Simulation summary

r2SCAN meta-GGA run on rock-salt europium monoselenide finished: cell length a = 6.109 angstrom; vs experiment: a = 6.195 Å
vdW-DF3-opt2 run on alpha-tungsten monoboride finished: ΔEf = -0.37 eV atom⁻¹; vs experiment: formation enthalpy -63 kJ/mol (α, tetragonal Bg α-MoB-type, 298 K)
HSE06+D3 run on ilmenite-type manganese metatitanate (remark: D3 may have made this false; in its own antiferromagnetic order) finished: magnetization M = 0.00 μB per atom
BLYP run on beta-lithium aluminide finished: V/N = 16.5 A^3/atom